{"formula": "TaCu2Al", "sg": "P4/mmm", "case": "on the lattice of TaRh2Al", "xc": "HSE06", "remark": "doubtful", "mean Fermi velocity [10⁵ m/s]": 7.345}
{"formula": "BeSe4Zn3", "sg": "Pm", "xc": "HSE06", "calculated band gap [eV]": 2.93}
{"formula": "C2MoTi2", "sg": "Cm", "xc": "TPSS", "density of states within about 0.4 eV of the Fermi level [states/eV per atom]": 0.497}
{"formula": "Zr4CN", "sg": "I-4m2", "case": "on the lattice of Ti4CN", "xc": "PBEsol", "resistivity times mean free path, ρλ (along c) [10⁻¹⁶ Ω m²]": 15.55}
{"formula": "Hg4SSeTe2", "sg": "I-42m", "xc": "PET-OMat-S+D3(BJ) (machine-learned potential)", "lowest optical phonon at the zone centre (negative if imaginary) [cm⁻¹]": 10.56}
{"formula": "KLiBe2P2", "sg": "P-3m1", "xc": "mBEEF", "volume [Å³/atom]": 17.0}
{"formula": "HfSe2Te2Ti", "sg": "P-3m1", "case": "+1% uniaxial strain parallel to [11-20]", "xc": "rVV10", "calculated band gap [eV]": 0.00}
{"formula": "ZrTaIr6", "sg": "P4/mmm", "xc": "PBEsol", "formation energy [eV/atom]": -0.72}
{"formula": "TaIr", "sg": "Cmcm", "xc": "rSCAN", "density of states within about 0.2 eV of the Fermi level [states/eV per atom]": 0.535, "mean Fermi velocity [10⁵ m/s]": 3.958, "energy relative to the P4/mmm structure [meV/atom]": -9.42}
{"formula": "Cu5Zr", "sg": "P6/mmm", "xc": "r2SCAN", "density of states within about 0.2 eV of the Fermi level [states/eV per atom]": 0.823, "Drude plasma energy (mean over directions) [eV]": 4.601, "Drude plasma energy (in the basal plane) [eV]": 4.246, "Drude plasma energy (along c) [eV]": 5.239, "resistivity times mean free path, ρλ (mean over directions) [10⁻¹⁶ Ω m²]": 8.639, "resistivity times mean free path, ρλ (in the basal plane) [10⁻¹⁶ Ω m²]": 9.761}
{"formula": "Ag3FrS2", "sg": "P-3m1", "xc": "PBEsol", "calculated band gap [eV]": 1.96}
{"formula": "FNa3Te", "sg": "Pm-3m", "case": "(001) in-plane biaxial strain of -2.4%", "xc": "HSE12+SOC", "volume [Å³/atom]": 19.8}